Simulation summary

Task: estimate the r²SCAN on r²SCAN+rVV10 geometries result for a free-standing (100) film of 2 cation layers cut from brookite (Pbca) TiO2 (indexed on a 9.2 × 5.4 × 5.1 Å cell, bare) (remark: not checked against measurements; these methods wrongly put other TiO2 phases below rutile).
Answer: energy of the crystal that it was cut from relative to the bulk rutile (P42/mnm) phase -28.7 meV per cation